Task: estimate the LAK on r2SCAN geometries result for an In atom (bonded to 6 O; 2.66 Å from the defect) at interstitial H (charge +1; as a hydroxyl; nearest metals In at 2.6 Å, In at 2.7 Å, In at 2.7 Å, Zn at 2.9 Å and Ga at 2.9 Å) in amorphous In-Ga-Zn-O (In:Ga:Zn = 5:1:6) (remark: such values missed their lab check, which had only other elements; a learned potential made the glass; includes a lasting rearrangement of the glass).
Answer: quadrupole coupling C_Q of ¹¹⁵In 282 MHz

Q: What does r2SCAN with half a core hole give for an O atom (neighbours Ga at 1.82 Å (which has 4 O), Ga at 1.88 Å (4 O), Zn at 2.03 Å (5 O); 3.13 Å from the defect) at an O vacancy (charge 0; the missing O was bonded to 2 Ga and 1 Zn; nearest metals Ga at 1.6 Å, Ga at 1.9 Å, Zn at 2.6 Å, Ga at 3.0 Å and Ga at 3.1 Å) in amorphous In-Ga-Zn-O (In:Ga:Zn = 1:2:1) (1 eV broadening applied, energy calibrant: measured ZnO peak) (remark: such values missed their lab check; a learned potential made the glass)?
A: The onset of the O K-edge absorption (where the cross-section reaches 0.25 Mb) is 532.26 eV, the centroid of the O K-edge absorption (over 528 to 548 eV) is 539.06 eV, the peak energy of the O K-edge absorption (1st of 2 peaks) is 535.4 eV and the peak energy of the O K-edge absorption (2nd of 2 peaks) is 538.4 eV.